DFT results

Compound	Method	Remark	Result
Si diffusion in bulk fcc Cu	DFT (r2SCAN)	this method missed its lab check	activation energy including any defect formation 1.82 eV
F migration along a Σ3 [1-10](111) symmetric tilt boundary of bcc-W	DFT (PBEsol)	the same calculation in r2SCAN missed its lab check	activation energy including any defect formation (along [1-10]) 0.66 eV; activation energy including any defect formation (along [11-2]) 0.66 eV; activation energy in the easiest direction minus the bulk's -0.38 eV; activation energy in the easiest direction minus the bulk's, plus the segregation energy -3.17 eV
O diffusion in bulk hcp Ru	DFT (r2SCAN)	this method missed its lab check	activation energy including any defect formation 1.13 eV
Mo self-diffusion along the Σ5 (210)[001] symmetric tilt grain boundary in bcc Mo	DFT (r2SCAN)	this method missed its lab check; may depend on the cell's width	activation energy including any defect formation (along [001]) 0.81 eV; activation energy including any defect formation (along [1-20]) 2.30 eV; activation energy in the easiest direction minus the bulk's -3.60 eV
diffusion of hydrogen along the Σ3 (112)[1-10] symmetrical tilt grain boundary in face-centered cubic rhodium	DFT (r2SCAN)	this method missed its lab check	activation energy including any defect formation (along [1-10]) 0.09 eV; activation energy including any defect formation (along [11-1]) 0.63 eV; activation energy in the easiest direction minus the bulk's -0.28 eV; activation energy in the easiest direction minus the bulk's, plus the segregation energy -0.57 eV